Simulation summary

## MgCu2SiSSe3 (Cm), (010) facet, 4.0 Å film
hybrid DFT (HSE06) results
computed band gap: 3.28 eV

## HfTi2Al2 (P4/mbm), (100) facet, 3.7 Å film
DFT (r2SCAN) results
computed band gap: 0.00 eV

## CaAgAuSiS4 (C2)
hybrid DFT (HSE06) results
computed band gap: 1.68 eV

## AuHgS (C2/m), (001) facet, 19.4 Å film
hybrid DFT (HSE06) results
computed band gap: 0.00 eV

## Si2Ge3C3 (Cm)
LC-ωPBE results
computed band gap: 5.66 eV

## Au2AgZn (P4/mmm), (110) facet, 6.3 Å film
BEEF-vdW results
computed band gap: 0.00 eV

## CsTl2NbTe4 (I-42m), (001) facet, 13.5 Å film
DFT (LDA) results
computed band gap: 1.65 eV

## Ba3IrO7 (P4/mbm)
hybrid DFT (HSE06) results
remark: doubtful
computed band gap: 0.25 eV

## Ca2ZnNAs (P21/m)
hybrid DFT (HSE06) results
computed band gap: 1.53 eV

## Ca2NCl (P63/mmc), (11-20) facet, 3.6 Å film
r²SCAN+D3(BJ) results
remark: doubtful: the result may owe much to the strain of another method's geometry
computed band gap: 1.46 eV

## NiSn3 (P63/m), (0001) facet, 4.0 Å film
hybrid DFT (HSE06) results
computed band gap: 0.00 eV

## Ag2SnS2Se (Cmc21), (100) facet, 6.1 Å film
hybrid DFT (HSE06) results
computed band gap: 2.66 eV

## HfTi2Al4 (I4/mmm)
hybrid DFT (HSE06) results
computed band gap: 0.00 eV

## Zn4O3S (I-42m), (100) facet, 9.6 Å film
vdW-DF2 results
computed band gap: 0.20 eV

## Nb2In5 (P4/mbm)
hybrid DFT (HSE06) results
computed band gap: 0.00 eV

## Y2PtTe, thin (11-20)-oriented layer, about 10 Å thick (on the ordered crystal's own axes), with Pd for the outermost Pt
HSEsol+SOC results
computed band gap: 0.00 eV

## Ag4Hg2Sn2SeS3Te4 (Cm)
hybrid DFT (HSE06) results
computed band gap: 0.28 eV

## Al6SbPAs4 (Cm)
DFT (PBEsol) results
computed band gap: 1.12 eV

## SrMnSb2 (P4/nmm), (100) facet, 6.5 Å film
PBEsol+DMFT results
remark: not the ground state
computed band gap: 0.00 eV

## Ga4Al2AsSb5 (C2), (100) surface, 12.8 Å film
hybrid DFT (HSE06) results
computed band gap: 1.04 eV

## WMo (Fd-3m), (111) facet, 10.9 Å film
r²SCAN+SOC results
computed band gap: 0.00 eV

## CdO (P63/m)
hybrid DFT (HSE06) results
computed band gap: 1.49 eV
measured: CdO (Fm-3m): optical gap 2.5 eV (direct)

## Cd4HgS2Se3 (R3m), (11-20) facet, 4.2 Å film
HSE12 results
computed band gap: 2.94 eV

## SrPtZn (Pnma), (010) surface, 8.9 Å film
hybrid DFT (HSE06) results
computed band gap: 0.00 eV